Formula & Functional & Remark & Result \\
\hline
single Co atom adsorbed at the B step edge (triangular microfacet) of Ti(0001) & transition-state theory on RPBE with PBEsol's prefactor & the same calculation in r2SCAN+rVV10 missed its lab check on barriers; the prefactor is assumed, and may be tenfold off & ledge-diffusion hop rate per path along the step bottom at 25 °C 3.7e+10 s⁻¹; ledge-diffusion hop rate per path along the step bottom at 100 °C 9e+10 s⁻¹ \\
single Mn adatom at an A step (with a square microfacet) of Pd(111) & transition-state theory on r2SCAN+rVV10 with PBEsol's prefactor & this method missed its lab check on barriers; the slab's magnetism may be an artefact & ledge-diffusion hop rate per path along the step bottom at 25 °C 1.7e+06 s⁻¹; ledge-diffusion hop rate per path along the step bottom at 100 °C 3.3e+07 s⁻¹; ledge-diffusion hop rate per path along the step bottom at 250 °C 9.7e+08 s⁻¹; ledge-diffusion hop rate per path along the step bottom at 400 °C 6.2e+09 s⁻¹ \\
single Sb adatom at an A step (with a square microfacet) of Cu(111) & transition-state theory on PBEsol with r2SCAN+rVV10's prefactor & the same calculation in r2SCAN+rVV10 missed its lab check on barriers & ledge-diffusion hop rate per path along the step bottom at 25 °C 4.1e+06 s⁻¹; ledge-diffusion hop rate per path along the step bottom at 100 °C 5.9e+07 s⁻¹; ledge-diffusion hop rate per path along the step bottom at 250 °C 1.2e+09 s⁻¹; ledge-diffusion hop rate per path along the step bottom at 400 °C 6.7e+09 s⁻¹ \\
a single Bi adatom at a B step (with a triangular microfacet) of Zn(0001) & transition-state theory on r2SCAN+rVV10 & this method missed its lab check on barriers; the adatom is metastable, as it's lower once it enters or rearranges the surface & ledge-diffusion hop rate per path along the step bottom at 25 °C 4.8e+06 s⁻¹; ledge-diffusion hop rate per path along the step bottom at 100 °C 5.9e+07 s⁻¹; ledge-diffusion hop rate per path along the step bottom at 250 °C 1e+09 s⁻¹; ledge-diffusion hop rate per path along the step bottom at 400 °C 5.1e+09 s⁻¹ \\
single Ti adatom at an A step (with a square microfacet) of Co(0001) & transition-state theory on RPBE & the same calculation in r2SCAN+rVV10 missed its lab check on barriers & ledge-diffusion hop rate per path along the step bottom at 25 °C 4.6e+08 s⁻¹; ledge-diffusion hop rate per path along the step bottom at 100 °C 2.6e+09 s⁻¹; ledge-diffusion hop rate per path along the step bottom at 250 °C 1.8e+10 s⁻¹; ledge-diffusion hop rate per path along the step bottom at 400 °C 5.4e+10 s⁻¹ \\
single Pt adatom at an A step (with a square microfacet) of Au(111) & transition-state theory on RPBE with r2SCAN+rVV10's prefactor & the same calculation in r2SCAN+rVV10 missed its lab check on barriers & ledge-diffusion hop rate per path along the step bottom at 25 °C 7.8 s⁻¹; ledge-diffusion hop rate per path along the step bottom at 100 °C 1600 s⁻¹; ledge-diffusion hop rate per path along the step bottom at 250 °C 740000 s⁻¹; ledge-diffusion hop rate per path along the step bottom at 400 °C 2.2e+07 s⁻¹ \\
a single Nb adatom at a close-packed step of Nb(110) & transition-state theory on r2SCAN+rVV10 with PBEsol's prefactor & this method missed its lab check on barriers; the slab's magnetism may be an artefact & ledge-diffusion hop rate per path along the step bottom at 25 °C 2.3e+06 s⁻¹; ledge-diffusion hop rate per path along the step bottom at 100 °C 3.7e+07 s⁻¹; ledge-diffusion hop rate per path along the step bottom at 250 °C 8.5e+08 s⁻¹; ledge-diffusion hop rate per path along the step bottom at 400 °C 4.9e+09 s⁻¹ \\